monoclinic Cu6NiSc2 in C2/m / HSE / theoretical E_gap 0.0 eV
Ti2Co2Pd in P4/mbm, (101) surface, 6.6 Å film / HSE / theoretical E_gap 0.0 eV
Hf3PtS4Te4 in P2/m, sheet, 2 layers / HSE03 / theoretical E_gap 0.0 eV
Ga2Al3As3Sb2 in I-4m2, (100) surface, 6.2 Å film / HSE / theoretical E_gap 0.5 eV